Calculated properties

At the harmonic transition-state theory on rev-vdW-DF2 level, AlH₃(N(CH₃)₃)* dissociation to AlH₃* and N(CH₃)₃* on a ruthenium (0001) surface precovered with 11.8 F nm⁻² (in-plane cell area 1.02 nm²) (remark: this method missed its lab check on clean surfaces' barriers; an adsorbed state may be short-lived; it may split as it lands; only an estimate, as no saddle converged; may be too fast, as any rise to the separated fragments isn't counted) shows a log10 of the forward rate constant in s⁻¹ (200 °C) of -13.1, a log10 of the forward rate constant in s⁻¹ (300 °C) of -8.3 and a log10 of the forward rate constant in s⁻¹ (400 °C) of -5.0. According to harmonic transition-state theory on optB88-vdW//rev-vdW-DF2, the C₆H₆* to CHCHCHCHCHCH* step on Rh(100) (remark: the same calculation in rev-vdW-DF2 missed its lab check on barriers) has a log10 of the forward rate constant in s⁻¹ (200 °C) of -4.1, a log10 of the forward rate constant in s⁻¹ (300 °C) of -1.2, a log10 of the forward rate constant in s⁻¹ (400 °C) of 0.9, a log10 of the backward rate constant in s⁻¹ (300 °C) of 5.6 and a log10 of the reaction probability per collision from the gas (300 °C) of 0.0. At the harmonic transition-state theory on RPBE//rev-vdW-DF2 level, the reaction Ru(EtCp)2* → Ru(EtCp)* + (EtCp)* on Al-terminated RuAl(100) precovered with 6.2 CH3 per nm² (1.61 nm² cell) (remark: only an estimate, as no saddle converged; may be too fast, as any rise to the separated fragments isn't counted; the reactant is unbound in this method, so this means little) shows a log10 of the forward rate constant in s⁻¹ (200 °C) of -19.3, a log10 of the forward rate constant in s⁻¹ (300 °C) of -13.8 and a log10 of the forward rate constant in s⁻¹ (400 °C) of -9.9. At the harmonic transition-state theory on optB88-vdW//rev-vdW-DF2 level, the reaction CH₂C* → CH₂* + C* on Al/Cu-terminated θ-CuAl₂(101) (remark: the same calculation in rev-vdW-DF2 missed its lab check on barriers; the surface itself rearranges) shows a log10 of the forward rate constant in s⁻¹ (200 °C) of -3.2, a log10 of the forward rate constant in s⁻¹ (300 °C) of -0.3, a log10 of the forward rate constant in s⁻¹ (400 °C) of 1.7 and a log10 of the backward rate constant in s⁻¹ (300 °C, per site at unit coverages) of 2.9. At the harmonic transition-state theory on optB88-vdW//rev-vdW-DF2 level, the reaction ZrCpCl2* + Al(CH3)2Cl2* → Zr(CH3)CpCl2* + Al(CH3)Cl2* on Al-terminated D023-ZrAl3(110) (remark: the same calculation in rev-vdW-DF2 missed its lab check on barriers) shows a log10 of the forward rate constant in s⁻¹ (200 °C, per site at unit coverages) of -5.7, a log10 of the forward rate constant in s⁻¹ (300 °C, per site at unit coverages) of -2.6, a log10 of the forward rate constant in s⁻¹ (400 °C, per site at unit coverages) of -0.4 and a log10 of the backward rate constant in s⁻¹ (300 °C, per site at unit coverages) of -0.1. At the harmonic transition-state theory on optB88-vdW//rev-vdW-DF2 level, the reaction Ir(EtCp)(CO)2* → Ir(EtCp)(CO)* + CO* on Ir(111) precovered with 5.6 CO per nm² (1.61 nm² cell) (remark: the same calculation in rev-vdW-DF2 missed its lab check on clean surfaces' barriers; may be too fast, as any rise to the separated fragments isn't counted) shows a log10 of the forward rate constant in s⁻¹ (200 °C) of 11.9, a log10 of the forward rate constant in s⁻¹ (300 °C) of 11.9 and a log10 of the forward rate constant in s⁻¹ (400 °C) of 12.0. At the harmonic transition-state theory on r²SCAN+rVV10//rev-vdW-DF2 level, MoI₄* → MoI₃* + I* on Mo(110) precovered with 10.7 NH/nm² (in-plane cell area 1.12 nm²) (remark: the same calculation in rev-vdW-DF2 missed its lab check on clean surfaces' barriers; the layer rearranges into a higher form than its reference, and a lower one may exist; the barrier may be far too high, as the path may not begin at the reactant's lowest pose; may be too fast, as any rise to the separated fragments isn't counted) shows a log10 of the forward rate constant in s⁻¹ (200 °C) of 6.8, a log10 of the forward rate constant in s⁻¹ (300 °C) of 7.9 and a log10 of the forward rate constant in s⁻¹ (400 °C) of 8.6. At the harmonic transition-state theory on optB88-vdW//rev-vdW-DF2 level, the reaction Ni(Me-amd)2* → Ni(Me-amd)* + Me-amd* on Al/Ni-terminated NiAl(110) precovered with 5.5 C2H5 per nm² (1.64 nm² cell, Me-amd: N,N'-dimethylacetamidinate) (remark: the same calculation in rev-vdW-DF2 missed its lab check on clean surfaces' barriers; the layer rearranges into a lower form than its reference; the barrier may be far too high, as the path may not begin at the reactant's lowest pose; counts from the reactant's rearranged layer; the top may be too high, as its layer is in a higher form than the reactant's; the search may have missed a lower arrangement of the layer; the barrier may be far too high, as the top wasn't joined to the reactant; getting through the layer probably has a higher barrier; no saddle, as the path falls straight to the products; may be too fast, as any rise to the separated fragments isn't counted) shows a log10 of the forward rate constant in s⁻¹ (200 °C) of -5.3, a log10 of the forward rate constant in s⁻¹ (300 °C) of -3.1 and a log10 of the forward rate constant in s⁻¹ (400 °C) of -1.5. At the harmonic transition-state theory on RPBE//rev-vdW-DF2 level, CHNH* dissociation to CNH* + H* at the (111) surface of platinum shows a log10 of the forward rate constant in s⁻¹ (200 °C) of 3.0, a log10 of the forward rate constant in s⁻¹ (300 °C) of 4.8, a log10 of the forward rate constant in s⁻¹ (400 °C) of 6.0 and a log10 of the backward rate constant in s⁻¹ (300 °C, per site at unit coverages) of 1.9. According to harmonic transition-state theory on RPBE//rev-vdW-DF2, the reaction Hf(N(CH3)2)(NH2)(Cp)* → Hf(N(CH3)2)Cp(NH)* + H* on Hf/N-terminated HfN(100) (remark: the barrier may be too low, as DFT didn't follow the whole path) has a log10 of the forward rate constant in s⁻¹ (200 °C) of 5.7, a log10 of the forward rate constant in s⁻¹ (300 °C) of 6.9, a log10 of the forward rate constant in s⁻¹ (400 °C) of 7.8 and a log10 of the backward rate constant in s⁻¹ (300 °C, per site at unit coverages) of -0.3. According to harmonic transition-state theory on RPBE//rev-vdW-DF2, CH₃CH(CH)N(ads) → CH₃C(CH)N(ads) + H(ads) on CoSi₂(110) with mixed Co/Si termination has a log10 of the forward rate constant in s⁻¹ (200 °C) of 7.5, a log10 of the forward rate constant in s⁻¹ (300 °C) of 8.5, a log10 of the forward rate constant in s⁻¹ (400 °C) of 9.3 and a log10 of the backward rate constant in s⁻¹ (300 °C, per site at unit coverages) of 6.9. According to harmonic transition-state theory on rev-vdW-DF2, the reaction Ti(C6H6)2* → Ti(cyclo[CCHCHCHCHCH])(C6H6)* + H* on Si-terminated C54-TiSi2(111) precovered with 3.9 N(CH3)2 per nm² (in-plane cell area 1.82 nm²) (remark: this method missed its lab check on clean surfaces' barriers; the surface itself rearranges; the layer rearranges into a higher form than its reference, and a lower one may exist; the search may have missed a lower arrangement of the layer; may be too fast, as any rise to the separated fragments isn't counted) has a log10 of the forward rate constant in s⁻¹ (200 °C) of -7.5, a log10 of the forward rate constant in s⁻¹ (300 °C) of -4.3, a log10 of the forward rate constant in s⁻¹ (400 °C) of -2.0 and a log10 of the reaction probability per collision from the gas (300 °C, if the layer doesn't block it) of -16.7.